Simulation summary

DFT (LDA) run on titanium vanadium nitride (TiVN2) [P4/mmm] finished: density of states within about 0.2 eV of the Fermi level = 0.636 states/eV per atom, mean Fermi velocity = 5.114 10⁵ m/s
PET-MAD-S 1.6 (machine-learned potential) run on hafnium titanium carbide (Hf2TiC3) [P-3m1] finished: elastic constant C44 = 185.1 GPa, Poisson's ratio (Hill average) = 0.185, longitudinal speed of sound in a polycrystal = 6.642 km/s, transverse speed of sound in a polycrystal = 4.128 km/s, elastic Debye temperature = 595.9 K
DFT (LDA) run on SnBiSbTe4 [R3m] (remark: doubtful: it includes the strain energy of another functional's geometry) finished: formation energy = -0.20 eV per atom
r2SCAN+SOC run on Nb2AlC MAX phase, W_Nb, 1 in 16 finished: density of states within about 0.4 eV of the Fermi level = 0.346 states/eV per atom
DFT (PBEsol) run on ordered Ge2.5Si0.5N4 [Pm], V_Ge^0 (site 5 of 5), 28-atom cell (remark: doubtful) finished: largest spin moment on one atom = 0.662 μB
r2SCAN+D4 run on InAl3N4 [P3m1], (11-20) surface, 8.0 Å film finished: electron affinity = 3.72 eV
vdW-DF2 run on TiNbSi2 [Immm] (remark: doubtful: it includes the strain energy of another functional's geometry) finished: formation energy = -0.12 eV per atom
DFT (PBE) run on NbCo2Al intermetallic [P4/mmm], (110) facet, 7.9 Å film finished: density of states within about 0.2 eV of the Fermi level = 1.114 states/eV per atom
DFT (r2SCAN) run on hafnium molybdenum tungsten nitride (Hf3MoW2N6) [P-62m] finished: density of states within about 0.4 eV of the Fermi level = 0.335 states/eV per atom, energy of mixing from HfWN2 and HfMoN2 in the P-6m2 structure = -1.914 meV/atom
PBEsol+D3(BJ) run on CaSO4 [F-43m], (110) surface, 6.0 Å film finished: ionization potential = 7.47 eV
revPBE+D3(BJ) run on Cd5HgS3Se3 [Pm] finished: hole mass (harmonic mean over directions) = 0.199 m_e
WC run on MoP2 (molybdenum diphosphide) [Cmc21], (010) facet, 16.8 Å film finished: work function = 4.84 eV